DFT results

| Formula | Symmetry | Method | Result |
|---|---|---|---|
| monoclinic CsMgSbS3 | P21/m | HSE | calculated VBM–CBM gap 2.32 eV |
| tetragonal Cs2MgCdBi2 | P-4m2 | r²SCAN+rVV10 | nearest-neighbour Cd–Bi distance 3.02 angstrom; nearest-neighbour Mg–Bi distance 3.02 angstrom; nearest-neighbour Cs–Bi distance 3.83 angstrom |
| monoclinic LaMoO4F | C2/m | r²SCAN | average net Bader charge per La atom 2.33 e; average net Bader charge per Mo atom 2.74 e; average net Bader charge per O atom -1.07 e; average net Bader charge per F atom -0.78 e |
| tetragonal Eu2AgGa7 | P-4m2 | r²SCAN | Ga–Ga nearest-neighbor distance 2.48 angstrom; nearest-neighbour Ag–Ga distance 2.61 angstrom; nearest-neighbour Eu–Ga distance 3.29 angstrom |